First-principles data

Q: What does HSE give for a chlorine-on-carbon substitution adjacent to an arsenic-on-silicon substitution in 4H-silicon carbide (remark: As_Si–Cl_C(+4) may not be converged)?
A: The binding energy (positive if they attract) (As_Si(+1) + Cl_C(+3) → As_Si–Cl_C(+4)) is -2.07 eV.

Task: estimate the r2SCAN with HSE06 band edges result for hydrogen in an interstitial position in lithium hexatitanate [C2/m, No. 12] (growth conditions giving the lowest defect formation energy).
Answer: formation energy with Fermi level at valence band top (charge +1) -2.49 eV, formation energy with Fermi level at valence band top (charge 0) 1.43 eV and formation energy with Fermi level at valence band top (charge -1) 5.86 eV

Q: What does r2SCAN+rVV10 give for a (110)-oriented surface of AgAlTeS [I2_12_12_1, No. 24] (terminated by AgAlTe2 over S and, on the other side, terminated by S over AgAl)?
A: The mean surface energy is 0.51 J/m² and the mean tensile surface stress averaged over directions is 0.5 N/m.

Task: estimate the r2SCAN+rVV10 result for Ag and Hg on each other's sites in Ag2HgSnS4 [I-42m] (charge: 0).
Answer: energy to exchange two nearby atoms 0.18 eV

Task: estimate the r²SCAN result for a (001)-oriented surface of Gd3Ir [Pnma, No. 62] (terminated by Ir over Gd).
Answer: moment within spheres of topmost atoms (Gd) 7.32 μB

Q: What does r²SCAN give for a (100)-oriented surface of CaRhBN [P4/nmm, No. 129] (terminated by CaRhBN over CaRhBN)?
A: The surface energy is 1.58 J/m².

Task: estimate the r2SCAN with HSE06 band edges result for a bismuth-site vacancy in SrBi6O4(PO4)4 [P-1, No. 2] (Wyckoff 2i, at 0.33 0.13 0.51 in direct coordinates) (remark: further charges may be stable).
Answer: unpaired electrons (charge +2) 1, unpaired electrons (charge +1) 2 and unpaired electrons (charge -3) 0.00

Q: What does HSE give for a (111)-oriented surface of aluminum niobate [P2/c, No. 13] (terminated by O over O and O, from the bulk band edges)?
A: The ionization energy is 8.43 eV.